1. L1₂-ordered Pt$_3$Ag, +2.4% biaxial strain in the (001) plane: HSE06 lowest optical phonon frequency at Γ (imaginary shown as negative) 106.6 1/cm
2. CaNi2Ga (P63/mmc): r2SCAN calculated density 5.309 g/cc, avg. NN distance r$_{NN}$ 2.483 Å, a-axis length 4.097 Å, c 9.776 Å, mean Ca-site bond distance (CN = 2) 2.768 Å
3. Au1 Ga1 N2 Zr4 (P-6m2): WC calculated E$_g$ 0.00 eV
4. Sc3 Se1 Te2 (P-3m1), -3% uniaxial strain along [0001]: PBEsol lowest optical phonon frequency at Γ (imaginary shown as negative) 102.4 1/cm
5. Cl4 K1 O2 Rb1 Ru1 (I-4m2): PBEsol volume per atom 24.4 Å3/atom
6. O8 Pb6 Si1 (F-43m): HSE06 volume per atom 20.3 Å3/atom
7. Ag1 Au1 Zr1 (I4mm), on the lattice of TiAgAu: r2SCAN (remark: without LO-TO splitting) highest Γ-point phonon frequency 232 1/cm
8. Al1 As2 Ga6 P5 (R3m): PBEsol (remark: without LO-TO splitting) highest Γ-point phonon frequency 443 1/cm
9. K3RbAg2Bi2 (Pm): revPBE0 calculated E$_g$ 1.90 eV
10. Al1 Au3 Sc4 (R-3m), at 3 GPa: r2SCAN mean density of states in a window of roughly ±0.2 eV centred on E$_F$ 0.617 states/eV per atom
11. Mo1 Sc2 W1 (P4mm): PBEsol Θ$_D$ (elastic) 333.6 K
12. N1 Nb1 V2 (C2/m): PET-OMat-S (machine-learned potential) K$_0$ 211 GPa